Ti3NbN4 (Pm-3m); DFT-PBE (remark: doubtful: it includes the strain energy of another functional's geometry); formation energy from the elements -1.51 eV per atom
PtCuAl3 (P3m1); PET-OMAD-S (machine-learned potential); formation energy from the elements -0.59 eV per atom
MnFe6Pt2Ni (P4mm); PET-OMat-S (machine-learned potential); formation energy from the elements -0.05 eV per atom
TlNb4O5F (P4/mmm); SevenNet-l3i5 (machine-learned potential); formation energy from the elements -2.07 eV per atom
LaGeNO2 (I2_12_12_1); optB88-vdW (remark: doubtful: it includes the strain energy of another functional's geometry); formation energy from the elements -2.02 eV per atom
ZrCo6Si6 (P6/mmm); BLYP; formation energy from the elements -0.34 eV per atom
Ca2ScCoO5 (Ima2); PBE+U; formation energy from the elements -2.93 eV per atom
ZnBi2SnO6 (R3); DFT-r2SCAN (remark: doubtful: it includes the strain energy of another functional's geometry); formation energy from the elements -1.56 eV per atom
Al2B4N3Sb3 (P3m1); DFT (LDA) (remark: doubtful: it includes the strain energy of another functional's geometry); formation energy from the elements 0.24 eV per atom
AlV3O6 (Pm); DFT-PBE (remark: doubtful: it includes the strain energy of another functional's geometry); formation energy from the elements -2.37 eV per atom
Pb4GeSeTe4 (R3m); rSCAN (remark: doubtful: it includes the strain energy of another functional's geometry); formation energy from the elements -0.39 eV per atom
ZrSiC2 (P6_3mc); LAK (remark: doubtful: it includes the strain energy of another functional's geometry); formation energy from the elements -0.08 eV per atom